Q: What does r2SCAN+rVV10 give for Im-3m Li(110) on P-62m Pd2Si(11-21), fit 4?
A: The work of separation is 2.24 J/m², the shortest nearest-neighbour distance across the interface is 2.46 Å and the Φ(Li) − Φ(Pd2Si) is -1.76 eV.

Task: estimate the r2SCAN+rVV10 result for hexagonal Mg(0001) on a hexagonal Zr3Al3C5(0001) substrate.
Answer: work of separation 1.73 J/m², shortest nearest-neighbour distance across the interface 2.79 Å and Φ(Mg) − Φ(Zr3Al3C5) 1.08 eV